Within WC, NiAuIn [Imma, no. 74] (+1% uniaxial strain along [010]) is found to have an electronic density of states near the Fermi level (within about 0.2 eV) of 0.455 states/eV per atom.